| Crystal | Case | Functional | Remark | Interlayer relaxation between cation layers 7 and 8 relative to the bulk (numbered from the positive polar surface) [%] |
|---|---|---|---|---|
| Pca2_1 ZrO$_{2}$ (101) slab in vacuum (8 cation layers) | polar axis c, in-plane lattice relaxed, with areas as cut, with 1 × (OH⁻ added on the positive face and H⁺ added on the negative face) per 37 Å² cell | r2SCAN+rVV10 | not checked against measurements | -9.5 |
| a free-standing (101) film of 8 cation layers cut from polar orthorhombic (Pca21) HfO2 | polar axis c, at -3% biaxial strain, bare, faces named by its polarization as cut | r2SCAN+rVV10 | this method missed its lab check; the film left that phase as it relaxed, and what it became depends on the search | -0.8 |
| Pca2_1 Hf$_{0.5}$Zr$_{0.5}$O$_{2}$ (011) slab in vacuum (8 cation layers) | polar axis c, Hf and Zr in alternate planes, with 3 HF taken up on each face per 37 Å² cell | r2SCAN+rVV10 | not checked against measurements | -1.8 |